Formula & Case & Functional & Result \\
\hline
gaseous GaCl(NH3) & name: amminechlorogallium & ωB97M-V//ωB97X-D3(BJ) & Ga 4s weight in the hole orbital created by vertical ionization 46 %; Cl 3p weight in the hole orbital created by vertical ionization 30 %; Ga 4p weight in the hole orbital created by vertical ionization 12 %; N 2p weight in the hole orbital created by vertical ionization 7 %; r.m.s. radius of the orbital that loses an electron on vertical ionisation 2.0 Å \\
gaseous GaCl(NH2) & name: amidochlorogallium & ωB97M-V//ωB97X-D3(BJ) & Ga 4s weight in the hole orbital created by vertical ionization 39 %; Ga 4p weight in the hole orbital created by vertical ionization 22 %; Cl 3p weight in the hole orbital created by vertical ionization 17 %; N 2p weight in the hole orbital created by vertical ionization 10 %; residual weight of the vertically ionized orbital after projecting out the occupied free-atom shells 7 %; r.m.s. radius of the orbital that loses an electron on vertical ionisation 1.8 Å \\
gaseous GaMe(OSiMe3) & name: methyl(trimethylsiloxo)gallium & ωB97M-V//ωB97X-D3(BJ) & Ga 4s weight in the hole orbital created by vertical ionization 30 %; Ga 4p weight in the hole orbital created by vertical ionization 27 %; C 2p weight in the hole orbital created by vertical ionization 17 %; O 2p weight in the hole orbital created by vertical ionization 11 %; residual weight of the vertically ionized orbital after projecting out the occupied free-atom shells 7 %; r.m.s. radius of the orbital that loses an electron on vertical ionisation 1.9 Å \\
gaseous Ga(O2CH) & name: (formato)gallium & ωB97M-V//ωB97X-D3(BJ) & Ga 4s weight in the hole orbital created by vertical ionization 43 %; O 2p weight in the hole orbital created by vertical ionization 35 %; Ga 4p weight in the hole orbital created by vertical ionization 13 %; H 1s weight in the hole orbital created by vertical ionization 5 %; r.m.s. radius of the orbital that loses an electron on vertical ionisation 1.9 Å \\
gaseous GaF & name: gallium monofluoride & ωB97M-V//ωB97X-D3(BJ) & Ga 4s weight in the hole orbital created by vertical ionization 62 %; F 2p weight in the hole orbital created by vertical ionization 26 %; Ga 4p weight in the hole orbital created by vertical ionization 8 %; r.m.s. radius of the orbital that loses an electron on vertical ionisation 1.6 Å \\
gaseous GaCl2(PH3) & name: dichloro(phosphine)gallium & ωB97M-V//ωB97X-D3(BJ) & Ga 4s weight in the hole orbital created by vertical ionization 36 %; Cl 3p weight in the hole orbital created by vertical ionization 26 %; Ga 4p weight in the hole orbital created by vertical ionization 22 %; P 3p weight in the hole orbital created by vertical ionization 5 %; residual weight of the vertically ionized orbital after projecting out the occupied free-atom shells 7 %; r.m.s. radius of the orbital that loses an electron on vertical ionisation 2.0 Å \\
gaseous Ga(OSiH3) & name: (siloxo)gallium & ωB97M-V//ωB97X-D3(BJ) & Ga 4s weight in the hole orbital created by vertical ionization 61 %; O 2p weight in the hole orbital created by vertical ionization 15 %; Ga 4p weight in the hole orbital created by vertical ionization 13 %; Si 3p weight in the hole orbital created by vertical ionization 4 %; r.m.s. radius of the orbital that loses an electron on vertical ionisation 1.7 Å \\
gaseous GaFBr & name: bromofluorogallium & ωB97M-V//ωB97X-D3(BJ) & Ga 4s weight in the hole orbital created by vertical ionization 42 %; Br 4p weight in the hole orbital created by vertical ionization 27 %; Ga 4p weight in the hole orbital created by vertical ionization 15 %; F 2p weight in the hole orbital created by vertical ionization 10 %; residual weight of the vertically ionized orbital after projecting out the occupied free-atom shells 6 %; r.m.s. radius of the orbital that loses an electron on vertical ionisation 1.9 Å \\
gaseous GaMeF & name: fluoro(methyl)gallium & ωB97M-V//ωB97X-D3(BJ) & Ga 4s weight in the hole orbital created by vertical ionization 34 %; Ga 4p weight in the hole orbital created by vertical ionization 26 %; C 2p weight in the hole orbital created by vertical ionization 20 %; F 2p weight in the hole orbital created by vertical ionization 7 %; residual weight of the vertically ionized orbital after projecting out the occupied free-atom shells 7 %; r.m.s. radius of the orbital that loses an electron on vertical ionisation 1.8 Å \\
gaseous GaCl(NEtMe) & name: chloro(ethylmethylamido)gallium & ωB97M-V//ωB97X-D3(BJ) & Ga 4s weight in the hole orbital created by vertical ionization 36 %; Ga 4p weight in the hole orbital created by vertical ionization 25 %; Cl 3p weight in the hole orbital created by vertical ionization 16 %; N 2p weight in the hole orbital created by vertical ionization 9 %; residual weight of the vertically ionized orbital after projecting out the occupied free-atom shells 7 %; r.m.s. radius of the orbital that loses an electron on vertical ionisation 1.9 Å \\